DFT results

When the N<sub>O</sub> defect in baddeleyite (ZrO<sub>2</sub>) (charge +2, spin 1/2, on the O site with 3 Zr at a mean 2.09 Å, about C1 symmetry, nucleus: O with 3 Zr at 2.07 to 2.18 Å, 2.63 Å from the atom with the most spin) is calculated with HSE06, the principal component of A(¹⁷O) with the smallest absolute value is 0.11 MHz, the principal component of A(¹⁷O) with the second-largest magnitude is -0.30 MHz, the oxygen-17 hyperfine interaction tensor eigenvalue farthest from zero is -14.4 MHz and the core contribution to the ¹⁷O Fermi contact term is 3.82 MHz. We ran HSE06 on a vacancy of O next to a vacancy of Zn in wurtzite ZnO [P63mc] (charge +2, spin 1, about Cs symmetry, nucleus: O with 3 Zn at 1.90 to 1.91 Å, 3.38 Å from the atom with the most spin) and found that its principal component of A(¹⁷O) with the smallest absolute value is -0.89 MHz, its principal component of A(¹⁷O) with the second-largest magnitude is -2.73 MHz, its oxygen-17 hyperfine interaction tensor eigenvalue farthest from zero is -16.8 MHz and its core contribution to the ¹⁷O Fermi contact term is 5.02 MHz. We ran HSE06 on the Mo<sub>Hf</sub> defect in monoclinic HfO<sub>2</sub> (charge -1, spin 3/2, about C1 symmetry, nucleus: O with 3 Hf at 2.12 to 2.24 Å and 1 Mo at 2.23 Å, 2.23 Å from the atom with the most spin) and found that its principal component of A(¹⁷O) with the smallest absolute value is -1.29 MHz, its principal component of A(¹⁷O) with the second-largest magnitude is -4.86 MHz, its oxygen-17 hyperfine interaction tensor eigenvalue farthest from zero is -5.41 MHz and its core contribution to the ¹⁷O Fermi contact term is 1.04 MHz. We ran HSE06 on the N<sub>O</sub> defect in HfSiO<sub>4</sub> [No. 141] (charge 0, spin 1/2, about Cs symmetry, nucleus: O with 1 Si at 1.62 Å and 2 Hf at 2.11 to 2.26 Å, 2.81 Å from the atom with the most spin, mean of 2 alike) and found that its principal component of A(¹⁷O) with the smallest absolute value is 0.34 MHz, its principal component of A(¹⁷O) with the second-largest magnitude is 0.47 MHz, its oxygen-17 hyperfine interaction tensor eigenvalue farthest from zero is -7.60 MHz and its core contribution to the ¹⁷O Fermi contact term is 1.92 MHz. When the C<sub>Si</sub>-Sn<sub>Si</sub> complex in alpha-quartz SiO<sub>2</sub> [No. 154] (charge +1, spin 1/2, about C1 symmetry, nucleus: O with 1 Si at 1.67 Å, with the most spin) is calculated with HSE06, the principal component of A(¹⁷O) with the smallest absolute value is 94.0 MHz, the principal component of A(¹⁷O) with the second-largest magnitude is 95.2 MHz, the oxygen-17 hyperfine interaction tensor eigenvalue farthest from zero is -310 MHz and the core contribution to the ¹⁷O Fermi contact term is 112 MHz. When Ir on Ga's site in InGaZnO4 [P2/m] (Ga and Zn ordered in rows, charge +1, spin 1/2, about Cs symmetry, nucleus: O with 1 Ir at 2.01 Å and 3 In at 2.21 to 2.29 Å, 2.01 Å from the atom with the most spin) is calculated with HSE06, the principal component of A(¹⁷O) with the smallest absolute value is -0.39 MHz, the principal component of A(¹⁷O) with the second-largest magnitude is 1.12 MHz, the oxygen-17 hyperfine interaction tensor eigenvalue farthest from zero is -4.08 MHz and the core contribution to the ¹⁷O Fermi contact term is 0.52 MHz. When the N<sub>O</sub> defect in cubic Y<sub>2</sub>O<sub>3</sub> (charge 0, spin 1/2, about C1 symmetry, nucleus: O with 4 Y at 2.26 to 2.32 Å, 2.94 Å from the atom with the most spin) is calculated with HSE06, the principal component of A(¹⁷O) with the smallest absolute value is -0.43 MHz, the principal component of A(¹⁷O) with the second-largest magnitude is -0.56 MHz, the oxygen-17 hyperfine interaction tensor eigenvalue farthest from zero is -10.5 MHz and the core contribution to the ¹⁷O Fermi contact term is 2.54 MHz. When the N<sub>O</sub>-N<sub>O</sub> complex in beta-Ga<sub>2</sub>O<sub>3</sub> [No. 12] (charge +1, spin 1/2, on the O site with 3 Ga at a mean 1.87 Å and the O site with 3 Ga at a mean 1.87 Å, about C2h symmetry, nucleus: O with 3 Ga at 1.84 to 1.95 Å, 3.18 Å from the atom with the most spin, mean of 4 alike) is calculated with HSE06 (remark: this charge is never the stable one), the principal component of A(¹⁷O) with the smallest absolute value is 1.03 MHz, the principal component of A(¹⁷O) with the second-largest magnitude is 1.19 MHz, the oxygen-17 hyperfine interaction tensor eigenvalue farthest from zero is -6.89 MHz and the core contribution to the ¹⁷O Fermi contact term is 2.08 MHz. When the V<sub>Al</sub>-V<sub>O</sub> complex in θ-Al<sub>2</sub>O<sub>3</sub> [No. 12] (charge 0, spin 1/2, on the Al site with 4 O at a mean 1.77 Å and the O site with 3 Al at a mean 1.83 Å, about Cs symmetry, nucleus: O with 4 Al at 1.81 to 2.03 Å, 2.61 Å from the atom with the most spin, mean of 2 alike) is calculated with HSE06, the principal component of A(¹⁷O) with the smallest absolute value is -1.83 MHz, the principal component of A(¹⁷O) with the second-largest magnitude is -1.88 MHz, the oxygen-17 hyperfine interaction tensor eigenvalue farthest from zero is -18.4 MHz and the core contribution to the ¹⁷O Fermi contact term is 4.21 MHz. When the N<sub>O</sub> defect in rutile SnO<sub>2</sub> (charge 0, spin 1/2, about C2v symmetry, nucleus: O with 3 Sn at 2.06 to 2.07 Å, 2.93 Å from the atom with the most spin, mean of 4 alike, the higher in isotropic coupling's size of 2 such) is calculated with HSE06, the principal component of A(¹⁷O) with the smallest absolute value is -0.10 MHz, the principal component of A(¹⁷O) with the second-largest magnitude is -0.36 MHz, the oxygen-17 hyperfine interaction tensor eigenvalue farthest from zero is -7.46 MHz and the core contribution to the ¹⁷O Fermi contact term is 1.60 MHz. When O on C's site next to a vacancy of Si in 4H-SiC [P63mc] (4H polytype, charge 0, spin 1, on the hexagonal site of C and the quasi-cubic site of Si, about Cs symmetry, nucleus: O with 3 Si at 1.83 Å, part of the defect, 3.49 Å from the atom with the most spin) is calculated with HSE06, the principal component of A(¹⁷O) with the smallest absolute value is 1.09 MHz, the principal component of A(¹⁷O) with the second-largest magnitude is 1.13 MHz, the oxygen-17 hyperfine interaction tensor eigenvalue farthest from zero is 1.54 MHz and the core contribution to the ¹⁷O Fermi contact term is 0.06 MHz. When N on O's site in rutile GeO2 [P42/mnm] (charge +2, spin 1/2, about C1 symmetry, nucleus: O with 3 Ge at 1.84 to 1.90 Å, 2.47 Å from the atom with the most spin) is calculated with HSE06 (remark: this charge is never the stable one), the principal component of A(¹⁷O) with the smallest absolute value is 2.77 MHz, the principal component of A(¹⁷O) with the second-largest magnitude is 3.48 MHz, the oxygen-17 hyperfine interaction tensor eigenvalue farthest from zero is -5.01 MHz and the core contribution to the ¹⁷O Fermi contact term is 2.09 MHz. When the N<sub>i</sub> defect in bixbyite In<sub>2</sub>O<sub>3</sub> (charge +1, spin 1, about C1 symmetry, nucleus: O with 4 In at 2.17 to 2.23 Å, 2.72 Å from the atom with the most spin) is calculated with HSE06, the principal component of A(¹⁷O) with the smallest absolute value is -1.00 MHz, the principal component of A(¹⁷O) with the second-largest magnitude is -2.22 MHz, the oxygen-17 hyperfine interaction tensor eigenvalue farthest from zero is -8.83 MHz and the core contribution to the ¹⁷O Fermi contact term is 2.26 MHz. When the La<sub>Zr</sub> defect in HfZrO<sub>4</sub> [No. 7] (polar orthorhombic phase, Hf and Zr in alternate (001) planes, charge +1, spin 1, about C1 symmetry, nucleus: O with 2 Zr at 2.15 to 2.22 Å, 1 Hf at 2.23 Å and 1 O at 2.31 Å, with the most spin) is calculated with HSE06 (remark: a lower, rearranged state exists; the defect's images may have set the spin's place), the principal component of A(¹⁷O) with the smallest absolute value is 18.8 MHz, the principal component of A(¹⁷O) with the second-largest magnitude is 19.5 MHz, the oxygen-17 hyperfine interaction tensor eigenvalue farthest from zero is -123 MHz and the core contribution to the ¹⁷O Fermi contact term is 40.7 MHz.